{"compound": "clean silicon (100) with p(2×2) buckled dimers versus amorphous Al₂O₃ with OH groups at a density of 7.2 nm⁻²", "system": "initial uptake of PCl3 with no inhibitor, precursor at 10 Pa", "method": "transition-state theory on rev-vdW-DF2//r²SCAN+rVV10 (no better than guessing on published processes)", "remark": "this method missed its lab check on sticking probabilities; first steps on ideal surfaces, not a film's selectivity; one patch of a glass that a learned potential made; the limits are for a further step that takes 1 s or no time; the slab has a lower form; this approach missed its lab check on selectivity; uptake on Al2O3 may be too low; uptake on bare Si may be too high", "lower bound on log10 of the uptake rate on bare silicon relative to Al₂O₃ at 400 °C": 0.0, "lower bound on log10 of the uptake rate on bare silicon relative to Al₂O₃ at 500 °C": 0.0, "lower bound on log10 of the uptake rate on bare silicon relative to Al₂O₃ at 600 °C": -0.3, "upper bound on log10 of the ratio of the uptake rate on bare Si to that on Al₂O₃ at 400 °C": 6.7, "upper bound on log10 of the ratio of the uptake rate on bare Si to that on Al₂O₃ at 500 °C": 6.5, "upper bound on log10 of the ratio of the uptake rate on bare Si to that on Al₂O₃ at 600 °C": 6.0}
{"compound": "bare W(110) surface", "system": "reaction MoCl5 → MoCl4* + Cl* at a full inhibitor layer of diethyl sulfide (bound by Et2S → C2H5S* + C2H5*; 2.7 per nm²), 1.48 nm² cell, gas at 10 Pa", "method": "transition-state theory on optB88-vdW//r²SCAN+rVV10", "remark": "not checked against measurements; from a constrained structure, not a true saddle; the inhibitors move aside, over an unknown barrier; with estimated vibrations", "Arrhenius activation energy referenced to the adsorbed state at 400 °C [eV]": 0.96, "log10 of the rate constant from the adsorbed state in s⁻¹ at 400 °C": 6.0, "log k_b (base 10, backward reaction, s⁻¹) at 400 °C": 11.8, "log₁₀ of the forward reaction rate per surface site (s⁻¹) at 400 °C, back reaction ignored": 4.1}